Simulation summary

- MoRh₈ (I4/mmm, No. 139), -1% biaxial strain in the (001) plane: PBEsol+DMFT highest long-lived on-site d-electron moment in the paramagnetic (PM) phase 0.101 μB, maximum equal-time d-shell moment 1.777 μB, QP mass enhancement 1.196
- CoGe2 (P42/mnm): RPA@r2SCAN ΔH_f 0.07 eV atom⁻¹
- Ta₃TiMn₈In₄ (Pm3̄m, No. 221): DFT-r2SCAN (remark: doubtful) cell volume per atom 16.5 Å³ per atom
- InGa4As3Bi2 (R3m): DFT-PBEsol ΔH_f -0.09 eV atom⁻¹
- WFeCo₆ (P4/mmm, No. 123): PBEsol+DMFT (remark: not the ground state) highest long-lived on-site d-electron moment in the paramagnetic (PM) phase 2.172 μB, maximum equal-time d-shell moment 2.544 μB
- ScCoNiGe2 (I-4m2): DFT-PBEsol total magnetic moment per atom 0.17 μ_B/atom
- PtP (R3̄m, No. 166), -3% biaxial strain in the (0001) plane: DFT (LDA) N(E) within ~0.2 eV of E_F 0.501 states/eV per atom, mean Fermi velocity ⟨v_F⟩ 6.224 10⁵ m/s
- SnCdTeSe (P4/mmm), at 3 GPa: DFT (LDA) N(E) within ~0.2 eV of E_F 0.177 states/eV per atom, mean Fermi velocity ⟨v_F⟩ 7.886 10⁵ m/s
- Al₂AsSb (Aem2, No. 39): MACE-MPA-0 (machine-learned potential) Debye characteristic temperature from elastic data 301.2 K
- NbMn₈Co₃ (P3m1, No. 156): DFT (LDA) total magnetic moment per atom 0.25 μ_B/atom
- In₄Al₃N₂As₅ (R3m, No. 160): DFT-PBEsol N(E) within ~0.4 eV of E_F 0.108 states/eV per atom
- TaAs (I41md), -1% uniaxial strain along [100]: DFT-PBEsol elastic strain energy 0.946 meV atom⁻¹, applied uniaxial stress (σ > 0 for tension) -1.726 GPa
- KNaMnH6 (P42/mmc): DFT (LDA) average electron effective mass 1.59 m_0
- Ni₂Rh₂Al₅Si₃ (Fmm2, No. 42): rMS-RPBEl N(E) within ~0.4 eV of E_F 0.386 states/eV per atom
- Sn₂Zn₃Se₂Te₃ (Imm2, No. 44): DFT-PBEsol cell volume per atom 24.1 Å³ per atom
- α-niobium(IV) oxide (I4₁/a, No. 88): PBEsol+DMFT highest long-lived on-site d-electron moment in the paramagnetic (PM) phase 0.030 μB, maximum equal-time d-shell moment 1.397 μB